- Sr2BiSbO4BrCl (space group Pm): HSE06 cell volume per atom 22.4 Å³ per atom
- intermetallic CrNi (space group P4/mmm): PBEsol cell volume per atom 10.7 Å³ per atom
- platinum copper fluoride PtCuF4 (space group Immm), under uniaxial strain of +3% in the [100] direction: PBEsol+DMFT maximum long-time d-shell magnetic moment in the paramagnetic phase 0.963 μB, instantaneous d-shell moment (maximum over sites) 0.994 μB
- Mn5Fe6Si (space group Immm): MACE-MPA-0 (machine-learned potential) E_form -0.06 eV per atom